an O dangling bond (backed by one Si) with added F near the interface of SiO2 on Si0.75Ge0.25(001) strained to Si (5.4 Å into the amorphous SiO2 from interface 1) was studied in HSE06 (remark: one site in one model; the passivant doesn't stay bonded at the defect; the defect moves or rebonds away from this site), where its net spin moment, q = -2 equals 0.00 μB, its distance from the F atom to its nearest bonded neighbor, Si, in the -2 charge state equals 1.691 Å and its q_IAO(F), charge state -2 equals -0.62 e.

Zn-Ge co-doped wurtzite GaN with 12.5% Zn and 12.5% Ge on the cation sites (stress-free, one quasi-random Ga36Zn6Ge6N48 cell, single domain) was studied in r²SCAN+rVV10, where its clamped-ion piezoelectric constant e33 equals -0.86 C/m², its internal-strain contribution to the piezoelectric constant e33 equals 1.59 C/m² and its C33 at fixed internal atomic coordinates equals 458 GPa.

Within PBEsol ΔSCF on r²SCAN+rVV10 geometries, a C atom (bonded to O and W, and to N of the surface; one of 3 alike) of intact adsorbed W(CO)6 on bare (0001)-oriented β-Si3N4 surface (coverage 0.67 per nm²) (remark: its lab check passed, but had no case like this; the surface is metastable, as it has a lower form; less sure, as electrons probably drifted into a level that the hole pulls down) is found to have a C 1s binding energy (referenced to the vacuum level of the adsorbate-free surface, calibrated to one measured line) of 290.99 eV.

Os2Al3 in I4/mmm was studied in PBEsol + non-self-consistent spin-orbit coupling on rescaled r²SCAN geometries (remark: not checked against measurements), where its bulk ballistic conductance per unit area along [1-10] at 300 K equals 0.554 ×10¹⁵ S/m².